Simulation summary

* MgO (space group Fm-3m), B on Mg's site next to a vacancy of O, charge +1: r2SCAN Q_Mg (Bader, single atom at r = 3.1 Å from the defect centre) 1.66 e, Q_O (Bader, single atom at r = 3.4 Å from the defect centre) -1.68 e, O Bader charge averaged over 2 atoms located 3.6 Å from the center of the defect -1.66 e, Q_O (Bader, single atom at r = 3.7 Å from the defect centre) -1.68 e, Mg Bader charge averaged over 2 atoms located 4.3 Å from the center of the defect 1.67 e
* monoclinic HfO2(010) sandwiched between Mo(110) electrodes with 5.6 additional O atoms/nm², added Mg atom (bonded to 7 O at 2.02 to 2.48 Å; 3.2 Å into the monoclinic HfO2(010) from the electrode's outer plane) at Mg on Hf's site (3.2 Å into the monoclinic HfO2(010) from the electrode's outer plane) in a stack: r2SCAN (remark: one small model of the interface) topological (Bader) charge of Mg in the ground state 1.77 e, electron gain Δn at the core-hole site (bands within ~1 eV of E_F) 0.02
* Ta4N3 (space group I4/mmm), interstitial magnesium diffusion, vacancy-ordered rock-salt structure: r2SCAN Bader charge on Mg in the most stable configuration 1.50 e, magnetic moment of the magnesium atom in the minimum-energy configuration 0 μ_B, ΔV_rel (ground state) 15.4 Å³, d_min(Mg-N) in the lowest-energy configuration 2.23 Å, d_min(Mg-Ta) in the lowest-energy configuration 2.31 Å
* single interstitial Mg atom in a-Mo2C, relaxed from the largest voids, mean over sites: r2SCAN (remark: a learned potential made the glass) net Bader charge on Mg at the saddle point of the lowest-barrier jump 1.55 e, volume enclosed by the zero-flux surfaces around Mg at the lowest-barrier hop's saddle point 5.0 Å³, atomic magnetic moment of Mg at the saddle of the minimum-barrier hop 0 μ_B, d_NN(Mg) at the saddle point of the lowest-barrier hop 2.17 Å
* zirconium carbide (ZrC) (space group Fm-3m), interstitial magnesium diffusion: r2SCAN Bader charge on Mg in the most stable configuration 1.54 e, magnetic moment of the magnesium atom in the minimum-energy configuration 0 μ_B, ΔV_rel (ground state) 17.7 Å³, d_min(Mg-C) in the lowest-energy configuration 2.08 Å, d_min(Mg-Zr) in the lowest-energy configuration 2.36 Å
* RhAl (space group Pm-3m), Mg migration by the vacancy mechanism, on Rh's site, paired with a vacancy of Rh: r2SCAN Bader charge on Mg at the saddle point 1.58 e, Mg magnetic moment at the saddle point 0 μ_B, defect relaxation volume in the saddle-point configuration 7.8 Å³, nearest magnesium-aluminum distance at the transition state 2.57 Å, nearest magnesium-rhodium distance at the transition state 2.86 Å
* single interstitial Mg atom in a-Ti47N33O20, relaxed from the largest voids, mean over sites: r2SCAN (remark: a learned potential made the glass) net Bader charge on Mg at the saddle point of the lowest-barrier jump 1.71 e, volume enclosed by the zero-flux surfaces around Mg at the lowest-barrier hop's saddle point 5.0 Å³, atomic magnetic moment of Mg at the saddle of the minimum-barrier hop 0 μ_B, d_NN(Mg) at the saddle point of the lowest-barrier hop 1.91 Å
* tantalum nitride (TaN) (space group P-6m2), magnesium replacing tantalum (Mg(Ta)): r2SCAN Mg Bader charge 1.69 e, μ(Mg) 0.03 μ_B, Ω_rel -0.5 Å³, d_min(Mg-N) 2.27 Å, d_min(Mg-Ta) 2.86 Å